DFT results

wurtzite aluminium nitride, Ga–S complex (GaAl–SN), ground-state structure at each charge state q / r²SCAN (remark: not checked against measurements) / lowest principal value of the elastic dipole tensor for q = -1, EF = E_VBM (positive = expansive) 23.6 eV / second-largest principal value of the elastic dipole tensor Pij at q = -1 with the Fermi level at the valence band edge (positive sign for expansion) 27.4 eV / maximum eigenvalue of the elastic dipole tensor Pij for q = -1 and EF = E_VBM (positive = expansive) 28.2 eV
freestanding hexagonal BN monolayer with one B atom replaced by Sb and one H atom adsorbed next to it / dielectric-dependent range-separated hybrid r2SCAN / equilibrium charge state at midgap 0.00 e / stable charge state, max. 1 e / lower end of the range of stable charges -1 e